Calculated properties

| compound | system | theory | remark | result |
|---|---|---|---|---|
| InGaZnO<sub>4</sub> (amorphous, low density, 4.75 g/cm³) | In atom (neighbours O at 2.04, 2.09, 2.13, 2.19 and 2.22 Å; nearest metal Ga at 2.95 Å; 4.76 Å from the defect) at an O vacancy (charge +1; the missing O was bonded to 3 In; nearest metals In at 2.2 Å, In at 2.3 Å, In at 3.0 Å, Zn at 3.2 Å and In at 3.7 Å) | LAK on r2SCAN geometries | a learned potential made the glass; this form is never the stable one in HSE06 | net s spin on the atom (in its PAW sphere) 0.006 electrons; net p spin on the atom (in its PAW sphere) 0.002 electrons; net d spin on the atom (in its PAW sphere) 0.000 electrons |
| amorphous mixed oxide of indium, gallium and zinc in the atomic proportions 2:3:1 | Ga atom (neighbours O at 1.84, 1.86, 1.94 and 1.96 Å; nearest metal In at 2.99 Å; 2.01 Å from the defect) at an O vacancy (charge +1; the missing O was bonded to 1 In and 2 Ga; nearest metals Ga at 1.8 Å, Ga at 2.0 Å, In at 2.3 Å, Ga at 3.4 Å and Zn at 3.6 Å) | DFT (r2SCAN) | a learned potential made the glass; this form is never the stable one in HSE06 | net s spin on the atom (in its PAW sphere) 0.010 electrons; net p spin on the atom (in its PAW sphere) 0.016 electrons; net d spin on the atom (in its PAW sphere) 0.008 electrons |
| amorphous mixed oxide of indium, gallium and zinc in the atomic proportions 1:2:1 | O atom (neighbours Ga at 1.82 Å (which has 4 O), Zn at 1.99 Å (4 O), In at 2.16 Å (4 O); 3.06 Å from the defect) at an O vacancy (charge +1; the missing O was bonded to 1 In and 2 Ga; nearest metals Ga at 1.7 Å, In at 1.8 Å, Ga at 2.8 Å, Zn at 3.3 Å and Ga at 3.4 Å) | LAK on r2SCAN geometries | a learned potential made the glass; this form is never the stable one in HSE06 | net s spin on the atom (in its PAW sphere) 0.005 electrons; net p spin on the atom (in its PAW sphere) 0.074 electrons |
| amorphous mixed oxide of indium, gallium and zinc in the atomic proportions 1:1:2 | O atom (neighbours Zn at 1.95 Å (which has 4 O), Zn at 2.02 Å (5 O), Zn at 2.11 Å (3 O), In at 2.36 Å (6 O); 3.53 Å from the defect) at an O vacancy holding one H (charge 0; as H on metal; the missing O was bonded to 1 Ga and 2 Zn; nearest metals Ga at 1.8 Å, Zn at 2.1 Å, Zn at 2.7 Å, Zn at 2.8 Å and Zn at 3.7 Å) | LAK on r2SCAN geometries | a learned potential made the glass; it may ionize in a larger cell; this form is never the stable one in HSE06 | net s spin on the atom (in its PAW sphere) 0.011 electrons; net p spin on the atom (in its PAW sphere) 0.055 electrons |
| amorphous mixed oxide of indium, gallium and zinc in the atomic proportions 1:4:1 | Zn atom (neighbours O at 1.90, 1.92, 2.00 and 2.23 Å; H at 1.76 Å; nearest metal Zn at 2.82 Å; 1.76 Å from the defect) at interstitial H (charge 0; as H on metal; nearest metals Zn at 1.7 Å, Zn at 1.8 Å, Ga at 2.9 Å, Ga at 3.0 Å and In at 3.1 Å) | DFT (r2SCAN) | a learned potential made the glass; the structure isn't a minimum in HSE06; this form is never the stable one in HSE06 | net s spin on the atom (in its PAW sphere) -0.010 electrons; net p spin on the atom (in its PAW sphere) 0.010 electrons; net d spin on the atom (in its PAW sphere) 0.063 electrons |
| amorphous Ga-Zn-O with Ga:Zn = 1:1 | Ga atom (neighbours O at 1.80, 1.84, 1.87 and 1.87 Å; nearest metal Zn at 2.93 Å; 4.58 Å from the defect) at an O vacancy (charge +1; the missing O was bonded to 2 Ga and 1 Zn; nearest metals Ga at 1.8 Å, Zn at 2.5 Å, Ga at 2.7 Å, Zn at 3.6 Å and Ga at 3.7 Å) | DFT (r2SCAN) | a learned potential made the glass; this form is never the stable one in HSE06 | net s spin on the atom (in its PAW sphere) 0.004 electrons; net p spin on the atom (in its PAW sphere) 0.004 electrons; net d spin on the atom (in its PAW sphere) 0.001 electrons |
| amorphous Ga<sub>2</sub>O<sub>3</sub> (a-Ga<sub>2</sub>O<sub>3</sub>) | Ga atom (neighbours O at 1.88, 1.94, 2.08 and 2.31 Å; nearest metal Ga at 2.99 Å; 1.89 Å from the defect) with the most spin in its sphere at an O vacancy (charge +1; the missing O was bonded to 3 Ga; nearest metals Ga at 1.9 Å, Ga at 2.3 Å, Ga at 2.9 Å, Ga at 3.2 Å and Ga at 3.5 Å) | HSE06 on r2SCAN geometries | a learned potential made the glass; this form is never the stable one in HSE06 | net s spin on the atom (in its PAW sphere) 0.214 electrons; net p spin on the atom (in its PAW sphere) 0.127 electrons; net d spin on the atom (in its PAW sphere) 0.003 electrons |
| amorphous mixed oxide of indium, gallium and zinc in the atomic proportions 1:3:6 | Ga atom (neighbours O at 1.81, 1.81 and 1.81 Å; nearest metal Ga at 2.73 Å; 1.76 Å from the defect) at an O vacancy (charge +1; the missing O was bonded to 2 Ga and 1 Zn; nearest metals Ga at 1.6 Å, Ga at 1.8 Å, Zn at 2.5 Å, Ga at 3.4 Å and Zn at 3.5 Å) | HSE06 on r2SCAN geometries | a learned potential made the glass; this form is never the stable one in HSE06 | net s spin on the atom (in its PAW sphere) 0.031 electrons; net p spin on the atom (in its PAW sphere) 0.081 electrons; net d spin on the atom (in its PAW sphere) 0.017 electrons |
| amorphous In-Ga-O with In:Ga = 1:5 | O atom (neighbours Ga at 1.85 Å (which has 4 O), Ga at 1.93 Å (5 O), Ga at 1.99 Å (5 O); 1.76 Å from the defect) at an O vacancy (charge +1; the missing O was bonded to 3 Ga; nearest metals Ga at 1.5 Å, Ga at 2.4 Å, Ga at 2.7 Å, Ga at 2.8 Å and Ga at 3.1 Å) | LAK on r2SCAN geometries | a learned potential made the glass; it may ionize in a larger cell; this form is never the stable one in HSE06 | net s spin on the atom (in its PAW sphere) 0.007 electrons; net p spin on the atom (in its PAW sphere) 0.035 electrons |
| amorphous In-Ga-Zn oxide (In:Ga:Zn = 3:1:2) | In atom (neighbours O at 2.11, 2.12, 2.16, 2.19, 2.21 and 2.24 Å; nearest metal In at 3.13 Å; 4.6 Å from the defect) at an O vacancy (charge +1; the missing O was bonded to 2 In and 1 Ga; nearest metals Ga at 1.7 Å, In at 2.2 Å, In at 2.4 Å, Ga at 3.2 Å and Zn at 3.4 Å) | HSE06 on r2SCAN geometries | a learned potential made the glass; it may ionize in a larger cell; this form is never the stable one in HSE06 | net s spin on the atom (in its PAW sphere) 0.003 electrons; net p spin on the atom (in its PAW sphere) 0.002 electrons; net d spin on the atom (in its PAW sphere) 0.002 electrons |
| amorphous Ga-Zn-O with Ga:Zn = 2:1 | Ga atom (neighbours O at 1.85, 1.89, 1.92 and 2.24 Å; H at 1.65 Å; nearest metal Ga at 2.88 Å; 1.65 Å from the defect) at an O vacancy holding one H (charge 0; as H on metal; the missing O was bonded to 3 Ga; nearest metals Ga at 1.7 Å, Ga at 1.7 Å, Ga at 2.0 Å, Ga at 3.3 Å and Zn at 3.4 Å) | HSE06 on r2SCAN geometries | a learned potential made the glass; this form is never the stable one in HSE06 | net s spin on the atom (in its PAW sphere) 0.022 electrons; net p spin on the atom (in its PAW sphere) 0.026 electrons; net d spin on the atom (in its PAW sphere) 0.007 electrons |
| amorphous Ga-Zn-O with Ga:Zn = 5:1 | Ga atom (neighbours O at 1.82, 1.87 and 1.89 Å; nearest metal Ga at 2.83 Å; 1.71 Å from the defect) with the most spin in its sphere at an O vacancy (charge +1; the missing O was bonded to 3 Ga and 1 Zn; nearest metals Ga at 1.7 Å, Ga at 2.1 Å, Ga at 2.1 Å, Zn at 2.7 Å and Ga at 3.5 Å) | DFT (r2SCAN) | a learned potential made the glass; this form is never the stable one in HSE06 | net s spin on the atom (in its PAW sphere) 0.082 electrons; net p spin on the atom (in its PAW sphere) 0.101 electrons; net d spin on the atom (in its PAW sphere) 0.013 electrons |
| amorphous In2O3 | In atom (neighbours O at 2.12, 2.18, 2.21 and 2.21 Å; H at 1.80 Å; nearest metal In at 3.26 Å; 1.8 Å from the defect) at an O vacancy holding one H (charge 0; as H on metal; the missing O was bonded to 3 In; nearest metals In at 2.1 Å, In at 2.5 Å, In at 2.5 Å, In at 3.3 Å and In at 3.6 Å) | HSE06 on r2SCAN geometries | a learned potential made the glass; it may ionize in a larger cell; this form is never the stable one in HSE06 | net s spin on the atom (in its PAW sphere) 0.016 electrons; net p spin on the atom (in its PAW sphere) 0.015 electrons; net d spin on the atom (in its PAW sphere) 0.002 electrons |
| amorphous mixed oxide of indium, gallium and zinc in the atomic proportions 1:3:2 | O atom (neighbours Ga at 1.81 Å (which has 4 O), Ga at 1.84 Å (4 O), Zn at 1.97 Å (4 O); 2.55 Å from the defect) at interstitial H (charge 0; as H on metal; nearest metals Zn at 1.7 Å, Ga at 2.8 Å, Ga at 2.8 Å, Zn at 3.0 Å and Zn at 3.1 Å) | DFT (r2SCAN) | a learned potential made the glass; the structure isn't a minimum in HSE06; this form is never the stable one in HSE06 | net s spin on the atom (in its PAW sphere) 0.006 electrons; net p spin on the atom (in its PAW sphere) 0.046 electrons |
| amorphous In-Zn-O with In:Zn = 2:1 | In atom (neighbours O at 2.13, 2.13, 2.17, 2.21, 2.23 and 2.45 Å; nearest metal In at 3.13 Å; 2.57 Å from the defect) at interstitial H (charge 0; as H on metal; nearest metals Zn at 1.8 Å, Zn at 1.9 Å, Zn at 2.4 Å, In at 2.6 Å and In at 2.9 Å) | HSE06 on r2SCAN geometries | a learned potential made the glass; the structure isn't a minimum in HSE06; this form is never the stable one in HSE06 | net s spin on the atom (in its PAW sphere) -0.002 electrons; net p spin on the atom (in its PAW sphere) -0.001 electrons; net d spin on the atom (in its PAW sphere) 0.001 electrons |
| amorphous mixed oxide of indium, gallium and zinc in the atomic proportions 5:1:6 | O atom (neighbours Ga at 1.87 Å (which has 3 O), In at 2.23 Å (5 O), In at 2.29 Å (6 O), In at 2.32 Å (6 O); 2.68 Å from the defect) at an O vacancy (charge +1; the missing O was bonded to 2 In, 1 Ga and 1 Zn; nearest metals Ga at 1.8 Å, In at 2.0 Å, Zn at 2.4 Å, In at 2.7 Å and In at 3.6 Å) | LAK on r2SCAN geometries | a learned potential made the glass; this form is never the stable one in HSE06 | net s spin on the atom (in its PAW sphere) 0.005 electrons; net p spin on the atom (in its PAW sphere) 0.070 electrons |
| amorphous In-Ga-O with In:Ga = 1:1 | In atom (neighbours O at 2.12, 2.15, 2.18, 2.20, 2.26 and 2.34 Å; nearest metal Ga at 3.05 Å; 4.8 Å from the defect) at an O vacancy (charge +1; the missing O was bonded to 1 In and 2 Ga; nearest metals Ga at 1.7 Å, Ga at 1.8 Å, In at 2.5 Å, In at 3.5 Å and In at 3.8 Å) | DFT (r2SCAN) | a learned potential made the glass; this form is never the stable one in HSE06 | net s spin on the atom (in its PAW sphere) 0.002 electrons; net p spin on the atom (in its PAW sphere) 0.001 electrons; net d spin on the atom (in its PAW sphere) 0.001 electrons |
| amorphous In-Zn-O with In:Zn = 5:1 | In atom (neighbours O at 2.12, 2.18, 2.22, 2.25 and 2.30 Å; nearest metal Zn at 2.88 Å; 1.95 Å from the defect) with the most spin in its sphere at an O vacancy (charge +1; the missing O was bonded to 1 In and 2 Zn; nearest metals Zn at 1.8 Å, In at 2.0 Å, Zn at 2.3 Å, In at 3.1 Å and In at 3.6 Å) | DFT (r2SCAN) | a learned potential made the glass; it may ionize in a larger cell; this form is never the stable one in HSE06 | net s spin on the atom (in its PAW sphere) 0.069 electrons; net p spin on the atom (in its PAW sphere) 0.061 electrons; net d spin on the atom (in its PAW sphere) 0.010 electrons |
| amorphous mixed oxide of indium, gallium and zinc in the atomic proportions 10:1:1 | In atom (neighbours O at 2.04, 2.17, 2.26, 2.28 and 2.29 Å; nearest metal In at 2.99 Å; 2.83 Å from the defect) at an O vacancy holding one H (charge 0; as H on metal; the missing O was bonded to 4 In; nearest metals In at 1.9 Å, In at 2.3 Å, Zn at 2.6 Å, In at 2.8 Å and In at 2.9 Å) | LAK on r2SCAN geometries | a learned potential made the glass; it may ionize in a larger cell; this form is never the stable one in HSE06 | net s spin on the atom (in its PAW sphere) 0.049 electrons; net p spin on the atom (in its PAW sphere) 0.040 electrons; net d spin on the atom (in its PAW sphere) 0.010 electrons |
| amorphous mixed oxide of indium, gallium and zinc in the atomic proportions 2:1:1 | In atom (neighbours O at 2.11, 2.13, 2.14, 2.21 and 2.27 Å; nearest metal Ga at 3.29 Å; 4.88 Å from the defect) at an O vacancy (charge +1; the missing O was bonded to 4 In; nearest metals In at 1.9 Å, In at 2.3 Å, In at 2.5 Å, In at 2.7 Å and In at 3.6 Å) | DFT (r2SCAN) | a learned potential made the glass; this form is never the stable one in HSE06 | net s spin on the atom (in its PAW sphere) 0.002 electrons; net p spin on the atom (in its PAW sphere) 0.001 electrons; net d spin on the atom (in its PAW sphere) 0.001 electrons |
| amorphous mixed oxide of indium, gallium and zinc in the atomic proportions 3:2:1 | In atom (neighbours O at 2.03, 2.06, 2.14 and 2.17 Å; nearest metal In at 3.16 Å; 2.7 Å from the defect) at an O vacancy (charge +1; the missing O was bonded to 2 In, 1 Ga and 1 Zn; nearest metals Ga at 2.0 Å, Zn at 2.5 Å, In at 2.7 Å, In at 3.1 Å and In at 3.6 Å) | LAK on r2SCAN geometries | a learned potential made the glass; it may ionize in a larger cell; this form is never the stable one in HSE06 | net s spin on the atom (in its PAW sphere) 0.004 electrons; net p spin on the atom (in its PAW sphere) 0.002 electrons; net d spin on the atom (in its PAW sphere) 0.003 electrons |
| amorphous In-Zn-O with In:Zn = 1:3 | Zn atom (neighbours O at 1.97, 2.01, 2.02 and 2.03 Å; H at 1.74 Å; nearest metal Zn at 2.86 Å; 1.74 Å from the defect) at interstitial H (charge 0; as H on metal; nearest metals Zn at 1.7 Å, Zn at 1.8 Å, Zn at 2.5 Å, Zn at 2.8 Å and Zn at 2.8 Å) | HSE06 on r2SCAN geometries | a learned potential made the glass; the structure isn't a minimum in HSE06; this form is never the stable one in HSE06 | net s spin on the atom (in its PAW sphere) -0.012 electrons; net p spin on the atom (in its PAW sphere) 0.004 electrons; net d spin on the atom (in its PAW sphere) 0.066 electrons |
| amorphous mixed oxide of indium, gallium and zinc in the atomic proportions 3:1:1 | In atom (neighbours O at 2.11, 2.12, 2.15 and 2.16 Å; nearest metal Zn at 3.28 Å; 2.1 Å from the defect) with the most spin in its sphere at an O vacancy holding one H (charge 0; as H on metal; the missing O was bonded to 3 In; nearest metals In at 2.0 Å, In at 2.1 Å, In at 2.1 Å, Ga at 3.5 Å and In at 3.8 Å) | HSE06 on r2SCAN geometries | a learned potential made the glass; it may ionize in a larger cell; this form is never the stable one in HSE06 | net s spin on the atom (in its PAW sphere) 0.171 electrons; net p spin on the atom (in its PAW sphere) 0.072 electrons; net d spin on the atom (in its PAW sphere) 0.011 electrons |
| amorphous Ga-Zn-O with Ga:Zn = 1:5 | Zn atom (neighbours O at 1.92, 1.97 and 2.00 Å; nearest metal Zn at 2.91 Å; 2.0 Å from the defect) at an O vacancy (charge +1; the missing O was bonded to 4 Zn; nearest metals Zn at 1.5 Å, Zn at 2.0 Å, Zn at 2.0 Å, Zn at 2.9 Å and Zn at 3.5 Å) | LAK on r2SCAN geometries | a learned potential made the glass; this form is never the stable one in HSE06 | net s spin on the atom (in its PAW sphere) 0.036 electrons; net p spin on the atom (in its PAW sphere) 0.045 electrons; net d spin on the atom (in its PAW sphere) 0.008 electrons |